Computed values

HSE06 (relaxed in HSE06) predicts that H at an interstitial site in a-InGaZnO4 (per-site values, averaged) (remark: a learned potential made the glass; not checked against measurements; leaves out levels buried in the valence band, so may be too shallow; some of its traps are shallow in r2SCAN, and may ionise in a larger cell) has a filled Kohn-Sham defect level relative to the conduction band minimum (charge -1, as a hydroxyl beside two trapped electrons) of -1.01 eV.